At the r2SCAN level, monoclinic AgCr5S8 (space group P2_1/m, #11) shows a separation of the two highest valence bands in the VBM spin channel of 0.03 eV.

According to r²SCAN+rVV10, monoclinic NaAgPuCl5 (space group C2/c, #15) has a separation of the two highest valence bands in the VBM spin channel of 0.00 eV and a splitting between the highest spin-up and highest spin-down valence states of 1.49 eV.